Simulation summary

r2SCAN meta-GGA run on Mo3Si (space group #223), tantalum replacing molybdenum finished: Bader charge on Ta = 0.80 e, local magnetic moment on Ta = 0 μB, trace of the relaxation volume tensor = 2.3 Å^3, closest Ta-Mo contact = 2.47 Å, closest Ta-Si contact = 2.74 Å
r2SCAN meta-GGA run on amorphous HfO2 film with TaN(001) top and bottom electrodes and 4.8 × 10¹⁴ cm⁻² of extra oxygen, Ta atom (bonded to 6 N at 1.85 to 2.66 Å; bonded to the added N; 0.3 Å outside the electrode's outer plane) at N on O's site (2.1 Å into the amorphous HfO2 from the electrode's outer plane) in a stack (remark: one small model of the interface; the stack has a lower, rebuilt form; includes a wider rearrangement of the stack) finished: ground-state atoms-in-molecules (AIM) charge on Ta = 2.31 e
r²SCAN on r²SCAN+rVV10 geometries run on bare cubic TaN(100), distorted, surface Ta atom (bonded to 5 N, and to Cl of the adsorbate; 0.6 Å below the adsorbate-free surface's top heavy atom; one of 4 alike) beside reacted SnCl4 (split into Cl2Sn (on Ta) and 2 × Cl (on Ta)), coverage 0.65 per nm² (remark: the thin slab distorts; the surface is metastable, as it has a lower form; other products may be lower) finished: initial-state Bader charge of Ta (no core hole) = 1.98 e, Bader charge on core-ionised Ta, counting the hole's positive charge = 1.47 e, max–min spread in initial-state Ta 4f7/2 chemical shifts among like atoms = 0.14 eV
r²SCAN on r²SCAN+rVV10 geometries run on α-cristobalite SiO2 (101) with silanol number α_OH = 4.9 nm⁻² (single silanols), Ta atom (in C6H20N4Ta; bonded to 4 N, and to O of the surface) of the adsorbed product of the step O-Ta(NMe2)4* + NH3 → O-Ta(NH2)(NMe2)3* + HNMe2 (earlier: Ta(NMe2)5 binds at O-H and loses NMe2 as HNMe2), coverage 0.61 per nm² (remark: the product may have lower forms) finished: initial-state Bader charge of Ta (no core hole) = 2.63 e, Bader charge on core-ionised Ta, counting the hole's positive charge = 2.37 e, Bader electrons gained by the adsorbate upon core-hole creation (overestimates the charge transfer) = 0.21
r²SCAN on r²SCAN+rVV10 geometries run on hydroxylated wurtzite ZnO(0001) (5.6 bridging OH/nm²), Ta atom (in Cl4Ta; bonded to 4 Cl, and to 2 O of the surface) of reacted TaCl5 (split into Cl4Ta (on O and Zn) and Cl (on Zn)), coverage 0.92 per nm² (remark: the slab has an unscreened polarization field; other products may be lower; less sure, as electrons probably drifted into a level that the hole pulls down) finished: Bader charge on core-ionised Ta, counting the hole's positive charge = 2.44 e, Bader electrons gained by the adsorbate upon core-hole creation (overestimates the charge transfer) = 0.53
r2SCAN meta-GGA run on TiC (space group #225), interstitial tantalum (Ta_i) diffusion finished: net Bader charge of the Ta atom in the transition state = 1.29 e, transition-state tantalum magnetic moment = 0 μB, saddle-point relaxation volume = 28.9 Å^3, closest Ta-C contact in the saddle-point configuration = 1.94 Å, closest Ta-Ti contact in the saddle-point configuration = 2.20 Å
r²SCAN+rVV10 run on single Ta adatom on free-standing pristine monolayer h-BN under 4% biaxial tensile strain, where it lands finished: Bader charge of Ta = 0.57 e, Hirshfeld spin moment of Ta = 2.50 μB, total magnetic moment = 3 μB, shortest Ta–B distance d_min = 2.22 Å, shortest Ta–N distance d_min = 2.40 Å
r2SCAN meta-GGA run on Ti2CN (space group #141), interstitial tantalum (Ta_i) diffusion, an ordered alloy finished: net Bader charge of the Ta atom in the transition state = 1.52 e, transition-state tantalum magnetic moment = 0 μB, saddle-point relaxation volume = 29.2 Å^3, closest Ta-N contact in the saddle-point configuration = 1.92 Å, closest Ta-Ti contact in the saddle-point configuration = 2.28 Å, closest Ta-C contact in the saddle-point configuration = 2.46 Å
r²SCAN on r²SCAN+rVV10 geometries run on pristine Ta(110), surface Ta atom (bonded to H and 10 Ta, and to C of the adsorbate; level with the adsorbate-free surface's top heavy atom; one of 2 alike) beside the adsorbed product of the step GaMe3 → GaMe2* + Me*, coverage 0.81 per nm² (remark: the product may have lower forms) finished: initial-state Bader charge of Ta (no core hole) = 0.17 e, Bader charge on core-ionised Ta, counting the hole's positive charge = -0.54 e, max–min spread in initial-state Ta 4f7/2 chemical shifts among like atoms = 0.17 eV